DFT results

- 1,2,4-triazole adsorbed on bare W(110), molecularly adsorbed at 0.88 per nm²: r²SCAN+rVV10 total Bader charge summed over the adsorbate atoms, net of nuclear charge -1.19 e, change in surface work function due to the adsorbate -0.71 eV
- iPrOH adsorbed on a free monolayer of WSe2, molecularly adsorbed at 0.66 per nm²: r²SCAN+rVV10 total Bader charge summed over the adsorbate atoms, net of nuclear charge -0.01 e, ΔE_vac on adsorption -0.02 eV
- W(NtBu)2(NMe2)2 adsorbed on bare Co(0001), molecularly adsorbed at 0.68 per nm²: r²SCAN+rVV10 (remark: the program warned about an electronic state) total Bader charge summed over the adsorbate atoms, net of nuclear charge -0.24 e, change in surface work function due to the adsorbate -1.76 eV, modulus of the adsorbate's Hirshfeld-projected spin magnetic moment 0.21 μB
- benzene adsorbed on hydroxylated α-Al2O3(0001), with 15.3 bridging OH per nm², coverage 0.73 per nm², intact: r²SCAN+rVV10 total Bader charge summed over the adsorbate atoms, net of nuclear charge 0.03 e, ΔE_vac on adsorption -0.04 eV
- N2 adsorbed on the Mo(110) surface precovered with 10.7 × 10^14 O atoms/cm², cell cross-section 1.12 nm^2: rev-vdW-DF2 (remark: the layer has a lower arrangement that the search missed) q_Bader(ads) -0.21 e, ΔΦ (after minus before adsorption) 0.11 eV, harmonic ν_max of the adsorbate 2145 cm^-1
- TaCl5 on the bare (010) surface of orthorhombic NiSi (Pnma, b the shortest lattice parameter), molecularly adsorbed at 0.89 per nm²: r²SCAN+rVV10 (remark: the thin slab distorts; the surface is metastable, as it has a lower form; at best metastable, as a reacted form is lower in r2SCAN+rVV10) total Bader charge summed over the adsorbate atoms, net of nuclear charge -0.66 e, change in surface work function due to the adsorbate 0.37 eV
- MeSO3H adsorbed on amorphous HfO2 with 6.7 OH per nm², molecularly adsorbed at 0.84 per nm²: r²SCAN+rVV10 (remark: one small patch, and a learned potential made the glass; at best metastable, as a reacted form is lower in r2SCAN+rVV10) total Bader charge summed over the adsorbate atoms, net of nuclear charge -0.09 e, ΔE_vac on adsorption 0.59 eV
- SiHI2* on Co/Si-terminated CoSi2(110): rev-vdW-DF2 (remark: some starts fell apart, so it may be short-lived) q_Bader(ads) -0.04 e, work-function difference between the surface with and without the adsorbate, one adsorbate per 1.21 nm² -0.10 eV, harmonic ν_max of the adsorbate 2080 cm^-1
- Nb(CO)3 adsorbed on Si-terminated NbSi2(10-12): rev-vdW-DF2 q_Bader(ads) 0.22 e, work-function difference between the surface with and without the adsorbate, one adsorbate per 1.53 nm² 0.16 eV, harmonic ν_max of the adsorbate 1980 cm^-1
- NBN/Rh(111): rev-vdW-DF2 q_Bader(ads) -0.94 e, work-function difference between the surface with and without the adsorbate, one adsorbate per 1.01 nm² 0.00 eV, harmonic ν_max of the adsorbate 1355 cm^-1
- SiN(C(CH3)(NCH3))(CH3) adsorbed at the (111) facet of Cu: rev-vdW-DF2 q_Bader(ads) 0.25 e, work-function difference between the surface with and without the adsorbate, one adsorbate per 0.9 nm² -1.86 eV, harmonic ν_max of the adsorbate 3078 cm^-1
- cyclo[C(CH(CH3)2)CH(O)CHC(CH3)CHCH](ads) on Ru(0001): rev-vdW-DF2 q_Bader(ads) -0.77 e, work-function difference between the surface with and without the adsorbate, one adsorbate per 1.59 nm² -0.92 eV, harmonic ν_max of the adsorbate 3034 cm^-1
- HF on Si-H-terminated α-cristobalite SiO2(101) (4.9 Si-H per nm²), molecularly adsorbed at 0.61 per nm²: r²SCAN+rVV10 total Bader charge summed over the adsorbate atoms, net of nuclear charge -0.03 e, ΔE_vac on adsorption 0.22 eV
- TiCl4 adsorbed on bare GaAs(110), coverage 0.74 per nm², intact: r²SCAN+rVV10 total Bader charge summed over the adsorbate atoms, net of nuclear charge -0.47 e, ΔE_vac on adsorption 0.42 eV
- Si2Cl6 adsorbed on the hydroxylated (10-10) surface of wurtzite ZnO carrying 3.0 terminal OH, 3.0 bridging OH and 3.0 H2O per nm², molecularly adsorbed at 0.75 per nm²: r²SCAN+rVV10 (remark: at best metastable, as a reacted form is lower in r2SCAN+rVV10; a bond of the surface opens) total Bader charge summed over the adsorbate atoms, net of nuclear charge -0.02 e, ΔE_vac on adsorption 1.17 eV
- cyclo[CH2CH2CH2CHCH2CH2CHCH] adsorbed on Al-terminated θ-CuAl2(001): rev-vdW-DF2 q_Bader(ads) -1.94 e, work-function difference between the surface with and without the adsorbate, one adsorbate per 1.46 nm² -0.08 eV, harmonic ν_max of the adsorbate 2935 cm^-1
- SiCl4 adsorbed on fluorinated monoclinic ZrO2(001), with 7.5 bridging F per nm², coverage 0.93 per nm², intact: r²SCAN+rVV10 (remark: at best metastable, as a reacted form is lower in r2SCAN+rVV10) total Bader charge summed over the adsorbate atoms, net of nuclear charge 0.04 e, ΔE_vac on adsorption -0.37 eV
- Si-terminated TiSi(210) slab (bulk axes b < c < a) with adsorbed cyclic CH(Si)CHCHCHCH: rev-vdW-DF2 q_Bader(ads) -0.46 e, work-function difference between the surface with and without the adsorbate, one adsorbate per 0.97 nm² -0.48 eV, harmonic ν_max of the adsorbate 3139 cm^-1
- Pt(CH2)(CH3)* on Si-terminated PtSi(011) (setting with b < a < c): rev-vdW-DF2 q_Bader(ads) -1.45 e, work-function difference between the surface with and without the adsorbate, one adsorbate per 1.58 nm² -0.11 eV, harmonic ν_max of the adsorbate 3018 cm^-1
- AlMe2(OiPr) adsorbed on bare Ni(111), molecularly adsorbed at 1.20 per nm²: r²SCAN+rVV10 (remark: at best metastable, as a reacted form is lower in r2SCAN+rVV10) total Bader charge summed over the adsorbate atoms, net of nuclear charge 0.39 e, change in surface work function due to the adsorbate -0.66 eV, modulus of the adsorbate's Hirshfeld-projected spin magnetic moment 0.03 μB
- Al(C2H5)3F/Al3Ti(110) (Al-terminated): rev-vdW-DF2 q_Bader(ads) -0.97 e, work-function difference between the surface with and without the adsorbate, one adsorbate per 1.4 nm² 0.28 eV, harmonic ν_max of the adsorbate 3000 cm^-1
- CH3CH(CH3)NCHC/NiSi2(111) (Si-terminated): rev-vdW-DF2 q_Bader(ads) -1.67 e, work-function difference between the surface with and without the adsorbate, one adsorbate per 1.15 nm² -0.89 eV, harmonic ν_max of the adsorbate 3021 cm^-1
- OH adsorbed on Si-terminated ZrSi2(021) (axes c < a < b): rev-vdW-DF2 q_Bader(ads) -0.80 e, work-function difference between the surface with and without the adsorbate, one adsorbate per 0.92 nm² -0.33 eV, harmonic ν_max of the adsorbate 3599 cm^-1
- CH3C(C)CCH3 adsorbed on Ru/Si-terminated CsCl-type RuSi(110): rev-vdW-DF2 q_Bader(ads) -1.65 e, work-function difference between the surface with and without the adsorbate, one adsorbate per 0.97 nm² -0.72 eV, harmonic ν_max of the adsorbate 3027 cm^-1